First-principles data

Li2NbSbO6 in R-3, neutral O vacancy, 40-atom cell, from the pure elements; MACE-MPA-0 (machine-learned potential) (remark: doubtful: the cells may differ in a second way, such as a distortion that only some of them made, so their differences needn't come from the stated change); defect formation enthalpy ΔHf 2.89 eV
(11-20) trigonal Al2InP2As surface in P3m1, 4.0 Å thick layer; DFT (PBEsol); E_vac − E_CBM 3.77 eV
(11-20) hexagonal SnMgN2 surface in P-6m2, 7.5 Å thick layer; WC; surface energy γ 1.14 J m-2
Pt3Ge2 in Cmcm, Bi substituting for Ge (7-fold site), 25% Bi; r2SCAN meta-GGA; electronic density of states near the Fermi level (within about 0.4 eV) 0.350 states/eV per atom
rhombohedral WTeO6 in R-3, neutral V_{W}, +1% biaxial strain in the (0001) plane of the ordered structure, 32-atom supercell, referenced to the pure elements; DFT-LDA (remark: doubtful: it includes the strain energy of another functional's geometry); defect formation enthalpy ΔHf 19.01 eV
trigonal Ge3Si in P3m1, Mn_{Si}, substitution level 1/9; DFT (PBE) (remark: doubtful: the moment doesn't fit the electron count, so bands are partly filled on this k-mesh); net spin magnetisation per cell 3.5 μB; max. atomic spin moment ms 3.333 μB
MnP-type PtGe in Pnma, (001) surface, 12.2 Å film; DFT (PBE) (remark: doubtful: it includes the strain energy of another functional's geometry); surface energy γ 1.06 J m-2
tetragonal Al3Cu2Co in P4/mmm, neutral Co_{Al} (next to 6 Al and 8 Cu), 24-atom cell, μi = μi(pure element); DFT-LDA (remark: doubtful: it includes the strain energy of another functional's geometry); defect formation enthalpy ΔHf 0.47 eV
triclinic ZrHf3O8 in P1, neutral V_{Hf} (site 1 of 3), 36-atom supercell; r2SCAN meta-GGA (remark: doubtful); net spin magnetisation per cell 2 μB; max. atomic spin moment ms 0.750 μB
cubic TiSrO3 in Pm-3m; mBJ; calculated VBM–CBM gap 2.87 eV [experiment: band gap = 3.2 eV (298 K)]
trigonal AlScYN3 in P3m1, neutral Y_{Sc}, 24-atom supercell; DFT (PBEsol); calculated largest spacing between adjacent energy levels near the Fermi level 0.276 eV; calculated HOMO-LUMO gap 0.276 eV
Ga2AlAs2Sb in Cm, (010) surface, 4.2 Å film; HSE06 hybrid DFT; ionization potential 5.65 eV